Simulation summary

Calculations on the Ga₂Pt₄Ca₃ (001) surface (#12) (16.9 Å film) with PBEsol yield a surface energy of 1.05 J/m^2. Calculations on the SnCoHf₂ (100) surface (#11) (10.9 Å film) with r2SCAN yield a surface energy of 1.39 J/m^2.